Calculated properties

formula, case, theory, remark, mean internuclear distance r of the bonds taking part in the stretch [Å], Cartesian interatomic force constant along the bond [eV/Å²], fraction of the band's vibrational character from the assigned motion [%]
alpha-cristobalite SiO2 (101) surface carrying 4.9 × 10¹⁴ single silanols/cm², "band of the symmetric Si-N stretch of N bonded to two C and Si (mixed with the symmetric N-C stretch of CH3 bonded to N; one mode per cell) at the reacting site after the step O-SiMe3* + SiH(NMe2)3 → O-SiH(NMe2)2* + SiMe3(NMe2) (earlier: SiMe3(NMe2) binds at O-H and loses NMe2 as HNMe2), in-plane cell area of 1.6 nm²", r²SCAN+rVV10, the product may have lower forms, 1.732, 19.6, 47